Simulation summary

Si(110) covered with hydrogen except at the reacting site, band of the antisymmetric deformation of SiH3 bonded to Ge (mixed with the antisymmetric deformation of SiH3 bonded to Si; 2 modes per cell) at the reacting site after the step Si2H6(g) → SiH3* + SiH3* (at two bonded surface atoms (bare Si and bare Ge)), 1.3 nm² per periodic cell | rev-vdW-DF2 (remark: the product may have lower forms) | harmonic band position averaged over modes with intensities as weights: 914 cm-1
step Ni(CH$_{2}$CHCH$_{2}$)$_{2}$* + H* → Ni(CH$_{2}$CHCH$_{2}$)* + CH$_{3}$CHCH$_{2}$* on Ni$_{2}$Al$_{3}$(10$\bar{1}$1) with Al termination | rev-vdW-DF2 (remark: this method missed its lab check; a lower path, on which other bonds change too, may exist; an earlier saddle may be higher) | energy barrier measured from the isolated adsorbed reactants: 1.33 eV
gaseous WH2F3, name: trifluorodihydridotungsten | G0W0@ωB97X-D3(BJ)//ωB97X-D3(BJ) (remark: not checked against measurements) | BE of occupied level 1 (levels counted from the highest, degeneracies grouped): 8.8 eV | BE of occupied level 2 (levels counted from the highest, degeneracies grouped): 12.2 eV | BE of occupied level 3 (levels counted from the highest, degeneracies grouped): 13.7 eV | BE of occupied level 4 (levels counted from the highest, degeneracies grouped): 15.1 eV | BE of occupied level 5 (levels counted from the highest, degeneracies grouped): 15.2 eV | BE of occupied level 6 (levels counted from the highest, degeneracies grouped): 15.6 eV
alpha-alumina (space group #167), Ni interstitial, N↑ − N↓ equivalent to 1 μB at q = +1 and 0 μB at q = 0 | DFT-HSE06 (remark: such values missed their lab check) | structural relaxation energy of the q = +1 state from the atomic positions of the q = 0 state: 2.32 eV | structural relaxation energy of the q = 0 state from the atomic positions of the q = +1 state: 2.04 eV
a-In–Ga–Zn–O with cation ratio In:Ga:Zn = 4:1:1, O atom (bonded to 3 In and 1 Zn at 1.93 to 2.29 Å), sample 6, generated by quenching, no defect introduced | LAK on r2SCAN geometries (remark: such values missed their lab check; a learned potential made the glass) | ¹⁷O quadrupolar coupling constant C_Q: -2.02 MHz
uncharged aqueous species [La(C$_{6}$H$_{4}$O$_{2}$)(OH)(H$_{2}$O)$_{4}$], pentagonal bipyramidal, singlet, ligand bound by 2 phenolic O; ligand, in any protonation state: catecholate | B3LYP-D4/C-PCM with 12 explicit outer waters | mean La–O(phenolic) bond length: 2.505 angstrom | average La–O(hydroxide) bond length: 2.434 angstrom | La–water bond distance (avg.): 2.672 angstrom | hydrogen-bond number N$_{HB}$ (donor: solute, acceptor: outer waters): 8 | number of hydrogen bonds donated to the solute by outer-shell water molecules: 9
α-quartz SiO$_{2}$(0001) after exchange of 4.9 O/nm² for Cl at a Cl:O ratio of 2:1, starting from the bare siloxane termination, reaction O(surface) + 2 HCl(g) → 2 Cl(surface) + H2O(g), 1.44 nm² slab cell | rev-vdW-DF2//r2SCAN+rVV10 (remark: not checked against measurements; a rebuilt layer, which a real surface needn't reach) | mean ΔE$_{rxn}$ from zero up to this coverage: -0.33 eV | mean ΔE$_{rxn}$ from 3.5 nm⁻² up to this coverage: 0.13 eV
Si_2Ge≡Ge• dangling bond with added Cl, near the SiO$_{2}$/relaxed Si$_{0.75}$Ge$_{0.25}$(001) interface, Si$_{0.75}$Ge$_{0.25}$ side of interface 1, d = 0.9 Å | DFT-r2SCAN (remark: one site in one model; the site was built around H, so may be tight; a lower structure may be missing; not checked against measurements) | energy change upon passivation, with atoms supplied by or released as Cl$_{2}$ molecules and the Fermi energy at the center of the Si$_{0.75}$Ge$_{0.25}$ bandgap (negative when exothermic): -2.06 eV | defect passivation reaction energy from HCl evolving 1/2 H$_{2}$, exothermic negative, E$_{F}$ at midgap of Si$_{0.75}$Ge$_{0.25}$: -1.10 eV
beta-silicon nitride, complex formed by an Al-on-Si substitution and a N vacancy defect, N site with Si coordination number 3 and average bond distance 1.73 Å, supercell moment 0 μB for charge +2, 1 μB for charge +1 | HSE06 + one-dimensional multiphonon theory (remark: one charge is never the lowest (negative U); from an extrapolated curve; other routes probably dominate; such values missed their lab check badly, and real capture can be far faster) | σ$_{n}$ (direct multiphonon, 300 K, q = +2): 2.7e-21 cm² | σ$_{n}$ (direct multiphonon, 150 K, q = +2): 1.9e-22 cm² | σ$_{n}$ (direct multiphonon, 450 K, q = +2): 2.9e-20 cm² | direct multiphonon rate coefficient for electron capture at T = 300 K into the defect with initial charge q = +2: 3.8e-14 cm³/s | E$_{σ}$ for electron capture near 300 K, initial charge state q = +2: 0.14 eV
a-In–Ga–Zn–O with cation ratio In:Ga:Zn = 1:1:2, O atom (bonded to 1 In, 1 Ga and 1 Zn; 3.48 Å from the defect) at interstitial H (charge +1; as a hydroxyl; nearest metals Zn at 2.3 Å, Zn at 2.4 Å, Ga at 2.8 Å, Zn at 3.1 Å and Ga at 3.2 Å) | DFT-r2SCAN (remark: not checked against measurements; a learned potential made the glass; without the cell's charged background, about 0.2 eV higher per unit of positive charge; with the core hole its sign may differ) | initial-state O 1s binding energy relative to the average for oxygen in the defect-free film: -0.17 eV | initial-state O 1s core-level binding energy shift relative to the same atom in the defect-free structure: 0.05 eV
ScF$_{3}$(100) surface at a six-coordinate site, ligand transfer F* + AlCl(CH3)2 → Cl* + AlF(CH3)2, which hands Cl to a top Sc atom (originally bonded to 6 F), 1.62 nm² slab cell | ωB97M-V//r2SCAN+rVV10 (remark: r2SCAN+rVV10 missed its lab check on barriers; a higher saddle may lie on the way; a lower path may exist) | intrinsic activation energy (relative to the adsorbed reactant): 0.44 eV | E$_{TS}$ relative to the separated reactants: -1.89 eV | transition-state energy relative to the adsorbed products: 0.88 eV | overall barrier including desorption (largest rise from any state to a later one): 2.54 eV
first transition state (TS1) for breaking the Si-N bond of the Si3N4 model cluster SiF₃-NHSi(OH)₃ with H₃PO₄ in water, 3 further explicit waters, etchant at 1 mol/L, associative path; at this point: Si-O forms | B3LYP-D4/C-PCM (remark: the vibrations don't confirm a saddle) | Si–N distance to the leaving group: 1.679 angstrom | imaginary-mode frequency ν$_{i}$ (magnitude): 26 cm-1 | silicon–oxygen separation along the forming bond: 2.619 angstrom | bond angle between the attacking and departing groups: 82 °